compound & symmetry & system & observed & theory & calculated E_gap [eV] \\
\hline
Ga1 Sb1 Sc2 & Cmcm & -3.6% [001] uniaxial strain & - & GGA-PBEsol & 0.00 \\
Au3 Sb1 Sr4 & I4/mmm & (001) in-plane biaxial strain of +2% & - & HSE & 0.00 \\
FePS & P21/c & - & band gap 0.25 eV (arsenopyrite type, ceramic, thermal gap, from data above 500 K, resistivity versus temperature) & B3PW91 & 1.79 \\
HfNbLiCuSn4 & Pmm2 & on the lattice of HfZrLiCuSn4 & - & GGA-PBEsol & 0.00 \\
SrScS2 & P4/mmm & - & - & HSE & 0.00 \\
Au1 Eu1 & Cmcm & (001) in-plane biaxial strain of +1.6% & - & EV93 & 0.00 \\
Hf1 Sc2 Zn6 Zr3 & I4mm & (001) in-plane biaxial strain of +1% & - & GGA-PBEsol & 0.00 \\
Cd1 S4 Ti1 Tl2 & I-42m & - & - & r²SCAN & 1.72 \\
Co4In3Sn2Sb & P3m1 & - & - & r²SCAN & 0.00 \\
Ni1 Pd5 Si3 & I-4m2 & - & - & HSE & 0.00 \\
Bi1 In2 Ir1 O8 & Cmmm & - & - & HSE & 1.39 \\
Hf4 S4 Se3 Te1 & P3m1 & - & - & r2SCAN+D3(BJ) & 0.00 \\